optB88-vdW run on Al2Co3Si3O12 garnet finished: site-resolved spin magnetic moment of Co = 2.55 Bohr magnetons
LAK run on Co2SiO4 (Pnma) finished: site-resolved spin magnetic moment of Co = 2.62 Bohr magnetons; vs observed: ordered moment 3.37 μB (olivine, single crystal, for Co, 2.5 K, Co2 site (x,1/4,z), total moment, single-crystal neutron diffraction)